formula & symmetry & functional & Wannier–Mott exciton Rydberg energy Ry* [eV] & effective Bohr radius of the Mott-Wannier exciton [angstrom] \\
\hline
Ge$_{2}$O$_{6}$Si & P312, #149 & the Wannier-Mott model (on r²SCAN's masses and permittivity) & 0.202 & 9.2 \\
SSeTh & Pnma, #62 & the Wannier-Mott model (on r²SCAN's masses and permittivity) & 0.036 & 21.2 \\
Ra5Cu2As2F6 & R-3m & the Wannier-Mott model (on r²SCAN's masses and permittivity) & 0.054 & 24.5 \\